{"compound": "HfO2", "space_group": "Pca2_1, #29", "system": "erbium-on-hafnium substitution (Er_Hf)", "method": "r2SCAN with HSE06 band edges", "N_unpaired (excluding 4f, q = +1)": 0.00, "N_unpaired (excluding 4f, q = 0)": 1, "N_unpaired (excluding 4f, q = -1)": 0.00}
{"compound": "TbSF", "space_group": "P4/nmm", "system": "Zr on Tb's site", "method": "r2SCAN with HSE06 band edges", "remark": "further charges may be stable", "N_unpaired (excluding 4f, q = +1)": 0.00, "N_unpaired (excluding 4f, q = 0)": 1}
{"compound": "SrIn2Se4", "space_group": "Fddd, #70", "system": "neodymium-on-strontium substitution (Nd_Sr), 8a site at (0.12, 0.12, 0.12)", "method": "r2SCAN+rVV10 with HSE06 band edges", "remark": "further charges may be stable", "N_unpaired (excluding 4f, q = +1)": 0.00, "N_unpaired (excluding 4f, q = 0)": 1}
{"compound": "PrErH2Cl4", "space_group": "P-6m2, #187", "system": "antisite erbium on the praseodymium sublattice (Er_Pr)", "method": "r2SCAN+rVV10 with HSE06 band edges", "remark": "Its formation energy is below zero at every Fermi level, so either the crystal takes up this defect in bulk, or a competing phase that would limit it isn't listed", "N_unpaired (excluding 4f, q = +1)": 1, "N_unpaired (excluding 4f, q = 0)": 0.00}
{"compound": "PrBO3", "space_group": "Pnma, #62", "system": "magnesium-on-praseodymium substitution (Mg_Pr)", "method": "r2SCAN with HSE06 band edges", "N_unpaired (excluding 4f, q = +1)": 0.00, "N_unpaired (excluding 4f, q = 0)": 1, "N_unpaired (excluding 4f, q = -1)": 0.00}
{"compound": "NZP-type BaZr4(PO4)6", "system": "thulium-on-barium substitution (Tm_Ba)", "method": "r2SCAN with HSE06 band edges", "N_unpaired (excluding 4f, q = +1)": 0.00, "N_unpaired (excluding 4f, q = 0)": 1, "N_unpaired (excluding 4f, q = -1)": 0.00}
{"compound": "Li5ReO6", "space_group": "C2/m, #12", "system": "terbium-on-lithium substitution (Tb_Li), Wyckoff site 4g, x = 0, y = 0.32, z = 0", "method": "r2SCAN with HSE06 band edges", "remark": "further charges may be stable", "N_unpaired (excluding 4f, q = +2)": 0.00, "N_unpaired (excluding 4f, q = +1)": 1}
{"compound": "Dy(IO3)3", "space_group": "P2_1/c, #14", "system": "calcium-on-dysprosium substitution (Ca_Dy)", "method": "r2SCAN with HSE06 band edges", "N_unpaired (excluding 4f, q = +1)": 0.00, "N_unpaired (excluding 4f, q = 0)": 1, "N_unpaired (excluding 4f, q = -1)": 0.00}